DFT results

Formula & Space group & Case & Functional & Remark & Result & experiment \\
\hline
FeCu$_2$Al$_4$ (0001) & R$\bar{3}$m & slab thickness = 13.2 Å & SevenNet-0 (machine-learned potential) & - & surface energy 0.99 J/m2 & - \\
KLiAg$_2$I$_4$ & I222 & - & r2SCAN & - & median energy of the optical transitions 6.684 eV & - \\
K$_2$MgH$_3$F & Immm & - & r2SCAN+D4 & - & hole mass (harmonic mean over directions) 1.752 m_e & - \\
Cd$_3$Zn$_3$S$_4$Se$_2$ & P$\bar{4}$m2 & point defect V$_{S}$ (q = 0) (site 2 of 2), 24-atom simulation cell, with respect to the elemental phases & PBEsol & - & formation energy 2.77 eV & - \\
Fe$_{11}$Si$_5$ & Pm$\bar{3}$m & point defect Co$_{Fe}$ (next to 3 Fe and 5 Si), 1 of 22 replaced & PBEsol & - & density of states within about 0.4 eV of the Fermi level 0.757 states/eV per atom; spin polarisation near the Fermi level 37.39 %; net spin moment of the cell 25.34 μB; largest spin moment on one atom 2.597 μB & - \\
NiTi2O5 & Cmcm & (001) surface, 14.8 Å film & HSE06 & - & ionization potential 6.24 eV & - \\
Zn$_{10}$S$_2$TeSe$_7$ & C2 & intermediate pair configuration & DD-RSH-CAM+SOC & - & calculated widest gap near the Fermi level 2.590 eV; calculated gap between filled and empty levels 2.590 eV & - \\
KLaS$_2$ (11$\bar{2}$0) & R$\bar{3}$m & slab thickness = 8.5 Å & PBEsol & - & electron affinity 1.94 eV & - \\
Cd$_{16}$PS$_{11}$Te$_4$ & I$\bar{4}$m2 & - & TM & - & calculated widest gap near the Fermi level 0.756 eV; calculated gap between filled and empty levels 0.000 eV & - \\
Nb5C4N & R-3m & S substituting for N, 1 in 4 & r2SCAN & doubtful & substitution energy 1.32 eV & - \\
InVCGe & R3m & isolated sheet, 1 ML & rev-vdW-DF2 & - & calculated band gap 0.00 eV & - \\
IrCoCuSi & F$\bar{4}$3m & - & PBEsol & - & density of states within about 0.4 eV of the Fermi level 0.705 states/eV per atom & - \\
Sc$_5$Co$_4$Ga (110) & P4/mmm & slab thickness = 6.6 Å & HSEsol & - & magnetic moment 0.29 μB/atom & - \\
RhPt$_2$Ge$_4$ & C2/m & - & PBEsol & - & volume 16.5 Å³/atom & - \\
Ti$_8$MnFe$_5$Pd$_2$ & I4/mmm & - & r2SCAN & doubtful: it includes the strain energy of another functional's geometry & formation energy -0.27 eV/atom & - \\
Mg$_4$La$_2$PtAg (010) & Amm2 & slab thickness = 11.0 Å & r2SCAN+SOC & doubtful: it includes the strain energy of another functional's geometry & surface energy 0.99 J/m2 & - \\
Mg$_2$ScSbO$_6$ & R3 & point defect V$_{Mg}$ (q = 0) (site 2 of 2), 40-site supercell & GW (G0W0 from r2SCAN) & - & calculated widest gap near the Fermi level 4.479 eV & - \\
InAl$_3$As$_3$Sb (11$\bar{2}$0) & P3m1 & slab thickness = 10.4 Å & r2SCAN & doubtful: a label or description may not fit the structure that was computed & calculated band gap 1.41 eV & - \\
Sc$_3$S$_2$ & R$\bar{3}$c & - & SevenNet-0 (machine-learned potential) & - & volume 20.3 Å³/atom & - \\
HfTiO$_4$ & Pnc2 & - & evGW0@PBEsol & - & calculated widest gap near the Fermi level 5.661 eV; calculated gap between filled and empty levels 5.661 eV & HfTiO4 (orthorhombic, Pbcn): optical gap 3.42 eV (film, annealed, indirect allowed transition, XPS Hf:Ti 0.38:0.62, optical absorption) \\
CrPd$_4$ & - & (001) surface slab, ca. 8 Å thick, outermost chromium exchanged for tantalum & TM & - & work function 4.83 eV & - \\
PtPd12In3 & P4/mmm & Hg substituting for In (site 1 of 2), 1 in 6 & mBEEF & - & density of states within about 0.4 eV of the Fermi level 0.910 states/eV per atom & - \\
Sr$_2$Pt$_3$Sn & R$\bar{3}$m & point defect V$_{Sr}$ (q = 0), 24-site supercell & r2SCAN & - & mean outward shift of the defect site's first shell of neighbours -0.054 Å; largest shift of a host atom 1.273 Å & - \\
MnB$_4$ & - & (010) surface slab, ca. 11 Å thick, outermost boron exchanged for carbon & r2SCAN & doubtful & work function 5.61 eV & - \\